DFT results

With HSE06@PBE, we obtain for InGaAl2N4 (Pm) (+3% shear strain between [001] and [010]) a computed minimum vertical band gap of 2.717 eV.
With r2SCAN, we obtain for PtHfSi4 (Amm2) (lattice fixed to that of TiPtSi4) an electronic density of states near the Fermi level (within about 0.2 eV) of 0.403 states/eV per atom.
With PBE, we obtain for ZrAl2SrO6 (R32) (P = 4 GPa) an electron effective mass m* of 1.42 m₀.
Calculations on FeHfGe (P-62m) (-3% equibiaxial strain in (10-10)) with PBE yield a computed electronic band gap of 0.0 eV.
With optB86b-vdW, we obtain for GeO (germanium(II) oxide) (P4/nmm) (remark: doubtful: the cell is unstable against strain in DFT) a stiffness matrix element C11 of 110.9 GPa, a stiffness matrix element C12 of 125.3 GPa, a stiffness matrix element C13 of 14.26 GPa, a stiffness matrix element C33 of 49.03 GPa and a stiffness matrix element C44 of 29.74 GPa.
With LDA, we obtain for PbRbI2Br (P4/mmm) a computed electronic band gap of 1.2 eV.
With PBE, we obtain for Hf3CN2 (P2/m) an electronic density of states near the Fermi level (within about 0.4 eV) of 0.252 states/eV per atom.
With PBE, we obtain for B1 lead(II) sulfide a computed electronic band gap of 0.3 eV. Measurements on it find a band gap of 0.42 eV (300 K).